First-principles data

Within LDA (VWN), a (100)-oriented Ag₅Sn surface [Cmmm] (slab thickness = 6.3 Å) (remark: doubtful: it includes the strain energy of another functional's geometry) is found to have a surface energy γ of 1.12 J/m2. Within HSE06, Au_Al in rhombohedral BiAlO₃ [R3c] (1/8 substitution) is found to have a calculated occupied-unoccupied gap of 2.317 eV, a net spin magnetic moment per cell of 2 Bohr magnetons and a highest spin moment of any atom of 0.966 Bohr magnetons. Within BEEF-vdW, Sr2Zn3Ga4Si [P-4m2] is found to have a density of electronic states g(E) within roughly 0.4 eV on either side of the Fermi level of 0.339 states/eV per atom. Within r²SCAN+SOC, Ti_Ta in Ta₂V₃Rh [P6₃/mmc] (1/12 substitution) is found to have a substitution energy of 0.04 eV. Zr₃Mn₂Au [P4/mmm] was studied in r²SCAN, where its E_f equals -0.14 eV/atom. Within GGA-PBEsol, IrCo₅Al₆ [Cmmm] is found to have an E_f of -0.66 eV/atom. Within r²SCAN, Zr₁₂C₆As₂PSe₃ [P6̄2m] is found to have a mass density of 6.690 g cm⁻³, an average nearest-neighbour interatomic distance of 2.451 angstrom, a unit cell dimension a of 6.027 angstrom, a c-axis length of 12.50 angstrom, a mean nearest-neighbour (NN) distance of phosphorus for a coordination number of 6 of 2.705 angstrom and a mean nearest-neighbour (NN) distance of arsenic for a coordination number of 6 of 2.732 angstrom. Within r²SCAN, a neutral Ni vacancy in Y5NiPb3 [P63/mcm] (36-atom cell) is found to have a density of electronic states g(E) within roughly 0.4 eV on either side of the Fermi level of 0.636 states/eV per atom. Within WC, the (100) surface of AuAl8 [I4/mmm] (8.5 Å film) (remark: doubtful) is found to have a density of electronic states g(E) within roughly 0.2 eV on either side of the Fermi level of 0.381 states/eV per atom. An isolated sheet of Zr₃Se₄Te₂ [C2/m] (1 layer thick) was studied in r²SCAN, where its electron affinity (EA) equals 5.01 eV. Within GGA-PBEsol, Mn2Ni4Au2N [I4/mmm] (remark: not the ground state) is found to have a mean atomic volume of 11.8 A^3/atom. Co_Al in AlB₂ [P6/mmm] (1/18 substitution) was studied in GGA-PBEsol (remark: doubtful), where its substitution energy equals 0.20 eV. Ta₂NiAl₃ [P6₃/mmc] was studied in PET-OMat-S (machine-learned potential), where its bulk modulus B0 equals 168 GPa. Within MACE-MPA-0 (machine-learned potential), a (110)-oriented Sc₅CoAg₄ surface [P4/mmm] (slab thickness = 4.6 Å) is found to have a surface energy γ of 1.01 J/m2. Within PET-OMat-S (machine-learned potential), Ti₄CoCu₃ [I4mm] is found to have a GH of 58.48 GPa, an aggregate Young's modulus Y (VRH) of 153.0 GPa, an elastic constant C11 of 230.6 GPa, an elastic constant C12 of 68.10 GPa, an elastic constant C13 of 105.2 GPa and an elastic constant C33 of 179.3 GPa. Neutral W_Mo (next to 8 Mo) in WMo₃ [P4/mmm] (calculated in a cell of 32 atoms) was studied in r²SCAN, where its density of electronic states g(E) within roughly 0.4 eV on either side of the Fermi level equals 0.558 states/eV per atom. a (110)-oriented Zr₂TaRh surface [P4/mmm] (slab thickness = 7.0 Å) was studied in vdW-DF3-opt2, where its density of electronic states g(E) within roughly 0.2 eV on either side of the Fermi level equals 1.447 states/eV per atom. Within HSE06, neutral Va_Sc (next to 2 Sc, 2 Si and 10 Zn) in Sc₂Zn₃Si [Fmmm] (calculated in a cell of 36 atoms) is found to have a density of electronic states g(E) within roughly 0.4 eV on either side of the Fermi level of 0.416 states/eV per atom. Within GGA-PBEsol, a (100) film of Sc3PdO (about 9 Å thick (on the ordered crystal's own axes)) is found to have a calculated bandgap energy of 0.00 eV. Within PET-OMat-S (machine-learned potential), CaPd2PAs [I4mm] is found to have an elastic constant C44 of 36.71 GPa, a polycrystalline Poisson's ratio ν (Hill average) of 0.350, a polycrystalline P-wave velocity of 4.615 km/s, a polycrystalline shear wave velocity of 2.218 km/s and a ΘD (elastic) of 282.2 K. Within GGA-PBEsol, neutral Va_Pt in Mn₃PtN [P4̄m2] (calculated in a cell of 40 atoms) is found to have an avg. 1NN radial relaxation around the defect (+ outward, − inward) of 0.027 angstrom and a largest displacement of a host atom of 0.067 angstrom. Within LDA, SiC [P4₂/mnm] is found to have a hole effective mass (harmonic mean over directions) of 0.576 m_e. As measured, SiC (α, P63mc) has a hole mass of 1 m_e (weighted average). Within r²SCAN, Mg_Ca in pyrochlore Ca₂Ru₂O₇ (1/8 substitution) is found to have a unit cell dimension a of 10.13 angstrom, a ⟨d⟩ from the doped site to its 2 NNs of 1.967 angstrom and a volume change per atom of -0.947 %. NbPdSi [Pnma] was studied in r²SCAN+D3(BJ)-ATM, where its mean atomic volume equals 14.9 A^3/atom.